Calculations on Zr_{Ta} in NbRu6Ta2Ti3 [#164] (1 in 8) with HSE06 yield a substitution energy of -0.76 eV.
With HSE06, we obtain for a vanadium-for-Ta substitution (site 2 of 2) in NbS8Ta2W [#156] (1 in 6) (remark: doubtful: it includes the strain energy of another functional's geometry) a substitution energy of -0.69 eV.
With r2SCAN, we obtain for Sn_{Si} (site 5 of 8) in CGe3Si8 [#156] (1 in 32) a substitution energy of 0.95 eV.
Calculations on Pt_{Ru} in RuTa2 [#164] (1 in 12) with r2SCAN+SOC (remark: doubtful: it includes the strain energy of another functional's geometry) yield a substitution energy of 0.38 eV.
With PBEsol, we obtain for Ir_{Mg} in pseudobrookite magnesium dititanate (1 in 6) a substitution energy of 7.70 eV.
Calculations on La substituting for Y (15-fold site) in Y5Sn3 [P63/mcm] (1 in 20) with PET-OMat-S (machine-learned potential) yield a substitution energy of 0.22 eV.
With PBEsol, we obtain for Sc_{Y} in GaTeY2 [#166] (1 in 14) a substitution energy of 0.38 eV.
Calculations on Ta substituting for Ti in Ti3Ni2Au3 [P-62m] (1 in 9) with PET-OMAD-S (machine-learned potential) yield a substitution energy of 0.77 eV.
With PBEsol, we obtain for Ag substituting for Ir in TiIrAl5 [P4/mmm] (1 in 4) (remark: doubtful) a substitution energy of 2.80 eV.
Calculations on Bi substituting for Sn (site 1 of 2) in Si2GeSn [R3m] (1 in 8) with HSE06 yield a substitution energy of 1.30 eV.
Calculations on Ge substituting for C in CdC2O4 [P21/c] (1 in 8) with SCAN+rVV10 (remark: doubtful: it includes the strain energy of another functional's geometry) yield a substitution energy of 0.96 eV.
With SOGGA, we obtain for Na_{Sn} in L21 Co2MnSn (1 in 8) (remark: doubtful: it includes the strain energy of another functional's geometry) a substitution energy of 4.09 eV.
With SCAN+rVV10, we obtain for Ta_{Ti} in In2Rh3Ti [#123] (1 in 4) (remark: doubtful: it includes the strain energy of another functional's geometry) a substitution energy of 1.00 eV.
Calculations on Al_{Ta} in MAX-phase CGaTa2 (1 in 16) with r2SCAN (remark: doubtful: it includes the strain energy of another functional's geometry) yield a substitution energy of 1.64 eV.
With r2SCAN+D4, we obtain for As substituting for Te (4-fold site) in K2Te5 [C2/m] (1 in 20) (remark: doubtful) a substitution energy of 1.01 eV.
Calculations on Si_{Sb} in Au2Sb [#194] (1 in 8) with r2SCAN yield a substitution energy of 0.37 eV.
With r2SCAN, we obtain for Ag_{Ir} in IrMnTi4 [#123] (1 in 4) a substitution energy of 2.47 eV.
With PBEsol, we obtain for N_{O} (site 6 of 7) in K3Na3Nb8O35P5 [#155] (1 in 35) a substitution energy of 2.99 eV.
With r2SCAN, we obtain for Li_{Ga} (9-fold site) in Ga4Nb5 [#193] (1 in 16) a substitution energy of 2.37 eV.
Calculations on Au_{Pt} (next to 6 Fe, 6 Mn, 1 Pd and 1 Pt) in Fe6Mn3PdPt2 [#25] (1 in 4) with PBEsol yield a substitution energy of 0.87 eV.
Calculations on a vanadium-for-Al substitution (site 2 of 2) in D022 niobium trialuminide [#139] (1 in 27) with r2SCAN+rVV10 yield a substitution energy of 1.54 eV.
With PET-OMat-S (machine-learned potential), we obtain for Fe_{Co} in CoMo3 [#223] (1 in 8) a substitution energy of 0.09 eV.
Calculations on Li_{Zn} (site 2 of 2) in MgO3Zn2 [#11] (1 in 8) with LDA (remark: doubtful: it includes the strain energy of another functional's geometry) yield a substitution energy of 0.22 eV.
With r2SCAN, we obtain for Mo_{Ru} in MnRuVZn [#216] (1 in 8) (remark: doubtful) a substitution energy of 0.81 eV.
Calculations on Si_{Pd} in Pd2Ta [#71] (1 in 18) with r2SCAN yield a substitution energy of 0.27 eV.
Calculations on P_{N} in C3NTi3V [#160] (1 in 4) with r2SCAN yield a substitution energy of 3.74 eV.
Calculations on Cd substituting for Al in C15 ScAl2 [Fd-3m] (1 in 16) with SevenNet-l3i5 (machine-learned potential) yield a substitution energy of 0.52 eV.
Calculations on La substituting for K in KNbO3 [Pm] (1 in 6) with SevenNet-0 (machine-learned potential) yield a substitution energy of -2.86 eV.
Calculations on Rb substituting for K in KHO [P21/c] (1 in 24) with PET-OMat-S (machine-learned potential) (remark: doubtful: the cells may differ in a second way, such as a distortion that only some of them made, so their differences needn't come from the stated change) yield a substitution energy of 0.18 eV.
Calculations on Si substituting for P in HfP2S6 [Fdd2] (1 in 8) with r2SCAN+D3(BJ)-ATM yield a substitution energy of 0.28 eV.
Calculations on Ni substituting for Zn (site 5 of 5) in Cd3Zn5O8 [P3m1] (1 in 15) with r2SCAN (remark: doubtful: the run may have ended in a false, metastable or unconverged electronic or spin state) yield a substitution energy of 1.94 eV.
With HSE06, we obtain for C substituting for N (site 2 of 2) in Hf2Ti3N4 [P-3m1] (1 in 16) a substitution energy of 1.22 eV.